Calculated properties

compound, space group, system, theory, mean nearest-neighbor separation [Å], distance between the top and bottom atomic planes of the slab [Å], minimum interatomic distance [Å]
InAlO₃(112̄0), "R3m, #160", 6.5 Å slab, PBEsol, 1.878, 6.321, 1.726